Simulation summary

tetragonal RhLiPb<sub>4</sub> (No. 97) by GGA-PBE => density of electronic states g(E) within roughly 0.4 eV on either side of the Fermi level 0.473 states/eV per atom